HSE06 hybrid DFT run on Ga3N2P (space group P31m), (10-10) surface, 10.2 Å film finished: surface energy per unit area = 0.53 J/m²
GGA-PBEsol run on NaLiPo (space group P4/nmm), neutral Na vacancy, 24-atom cell, from the pure elements finished: formation enthalpy = 2.12 eV